According to r2SCAN, MnFeGa in P63/mmc has an energy of formation of -0.10 eV per atom. According to r2SCAN, Ag2ZnSiO4 in Pc (no spin) has an energy of formation of -1.60 eV per atom. According to r2SCAN, orthorhombic Mn$_{5}$Be$_{3}$Si$_{7}$ in Fmm2 has an energy of formation of -0.23 eV per atom. According to r2SCAN, monoclinic TmSc$_{3}$O$_{6}$ in P2$_{1}$/m has an energy of formation of -3.82 eV per atom.